{"compound": "the reaction IrCp(CO)2* → Ir(CO)2* + (Cp)* on Ir(111) precovered with 1.2 (Cp) per nm²", "system": "1.61 nm² cell", "method": "RPBE//rev-vdW-DF2", "remark": "an adsorbate's ring lies on the surface, and has nearly left its metal", "ETS − EIS, with the adsorbed reactant as initial state [eV]": 0.54}